When the recoil ejection of HfF from the surface of initially bare monoclinic HfO2(-111), then modified (O replaced by 2 F: 5.3 per nm²) (kick along the outward normal to the group HfF as a whole, which has 3 Hf-O and 4 Hf-F bonds to the surface and whose Hf lies 1.86 Å below the highest atom, 1.31 nm² cell at 0 K, one trajectory after a recoil of 20.54 eV) is calculated with r2SCAN molecular dynamics (remark: may be off, as the trajectory didn't conserve energy well), the increase in potential energy at t = 13.13 fs is 1.04 eV, the increase in potential energy at t = 23.66 fs is 2.33 eV, the increase in potential energy at t = 37.04 fs is 4.62 eV, the increase in potential energy at t = 51.36 fs is 6.89 eV, the increase in potential energy at t = 68.49 fs is 8.14 eV and the increase in potential energy at t = 88.5 fs is 9.56 eV.